Simulation summary

| crystal | space group | method | average volume per atom [Å3/atom] |
|---|---|---|---|
| Sr₂LaTaO₆ | #148 | MACE-MPA-0 (machine-learned potential) | 15.6 |
| Ga₃InAsSb₂P | #6 | r²SCAN+SOC | 26.4 |